Computed values

* Cu$_2$MnCr$_2$WSr$_3$ (space group P3m1): r²SCAN volume per atom 25.2 Å³ per atom
* KTlGe2Te3 (space group P213): r²SCAN+rVV10 volume per atom 32.7 Å³ per atom
* SbBF$_8$ (space group Cmcm): r²SCAN+rVV10 volume per atom 12.8 Å³ per atom
* TaLaBa$_2$O$_6$ (space group C2/m): r²SCAN ΔH$_f$ -3.38 eV per atom
* Ac$_2$O$_2$Se (space group P6$_3$/mmc): r²SCAN+rVV10 volume per atom 23.0 Å³ per atom
* Mo$_2$NiO$_7$ (space group Pa$\bar{3}$): r²SCAN+U+rVV10 ΔH$_f$ -1.72 eV per atom
* B (boron) (space group C2/m), treated as non-magnetic: r²SCAN modulus of elasticity in shear 188 GPa, elastic modulus (E) 435 GPa [expt.: B (phase not stated): shear modulus = 201 GPa (ceramic, ultrasonic velocity); B (rhombohedral, R-3m): Young's modulus = 400 GPa]
* Mg$_2$TiCN$_4$ (space group C2/m): r²SCAN+rVV10 total magnetic moment per atom 0.00 μB/atom
* Zr$_3$InN$_5$ (space group Pmma): r²SCAN calculated band gap 0.80 eV
* Sm$_{16}$AsS$_{15}$ (001) surface (space group P4/mmm): r²SCAN surface energy 0.70 J/m²
* Fe$_2$O$_5$As (space group C2/c): r²SCAN+U calculated minimum direct band gap 1.03 eV
* tulameenite (CuPt$_2$Fe), (212)-oriented surface: r²SCAN surface energy 2.01 J/m²